DFT results

compound	system	functional	remark	result
pair of neutral S and Br atoms in vacuum	lowest-energy electronic solution found, vs. two non-interacting atoms	scalar-relativistic MP2	not checked against measurements	energy relative to the separated atoms at R = 0.4 Å 2049.2 eV; energy relative to the separated atoms at R = 0.45 Å 1519.2 eV; energy relative to the separated atoms at R = 0.5 Å 1127.5 eV; energy relative to the separated atoms at R = 0.6 Å 624.9 eV; energy relative to the separated atoms at R = 0.7 Å 373.9 eV; energy relative to the separated atoms at R = 0.8 Å 239.8 eV
pair of neutral Al and Fe atoms in vacuum	lowest-energy electronic solution found, vs. two non-interacting atoms	scalar-relativistic r²SCAN	not checked against measurements	energy relative to the separated atoms at R = 0.45 Å 926.5 eV; energy relative to the separated atoms at R = 0.5 Å 682.8 eV; energy relative to the separated atoms at R = 0.6 Å 397.2 eV; energy relative to the separated atoms at R = 0.7 Å 245.8 eV; energy relative to the separated atoms at R = 0.8 Å 151.8 eV; energy relative to the separated atoms at R = 0.9 Å 91.67 eV
pair of neutral He and Mo atoms in vacuum	lowest-energy electronic solution found, vs. two non-interacting atoms	scalar-relativistic PBE0	not checked against measurements	energy relative to the separated atoms at R = 1.3 Å 5.921 eV; energy relative to the separated atoms at R = 1.4 Å 4.211 eV; energy relative to the separated atoms at R = 1.5 Å 2.938 eV; energy relative to the separated atoms at R = 1.6 Å 2.060 eV; energy relative to the separated atoms at R = 1.8 Å 1.090 eV; energy relative to the separated atoms at R = 2 Å 0.634 eV
an isolated pair of neutral Sc and Bi atoms	lowest electronic state found, relative to the separate atoms	scalar-relativistic Hartree-Fock	not checked against measurements; lacks spin-orbit coupling, which matters here	energy relative to the separated atoms at R = 1.8 Å 11.95 eV; energy relative to the separated atoms at R = 2 Å 5.983 eV; energy relative to the separated atoms at R = 2.2 Å 2.852 eV; energy relative to the separated atoms at R = 2.4 Å 1.245 eV